Task: estimate the PET-MAD (on structures that it relaxed, not DFT) result for the (0001) facet of AuPt (space group R-3m, #166).
Answer: barrier to splitting gaseous H2O by a learned potential, which relaxed the structures 0.61 eV and barrier to splitting adsorbed H2O by a learned potential, which relaxed the structures 0.94 eV